{"formula": "(001) NbTi₄N₅ surface", "sg": "Immm", "case": "7.5 Å thin film", "xc": "PBEsol", "workfunction [eV]": 3.10}
{"formula": "TiNbC", "sg": "P3m1", "case": "(11-20) surface, 7.7 Å film", "xc": "PBEsol", "workfunction [eV]": 3.35}
{"formula": "(010) NbSb₂ surface", "sg": "C2/m", "case": "7.2 Å thin film", "xc": "RPBE", "workfunction [eV]": 4.26}
{"formula": "(001) AuPd surface", "sg": "P2/m", "case": "4.6 Å thin film", "xc": "PBEsol", "workfunction [eV]": 5.49}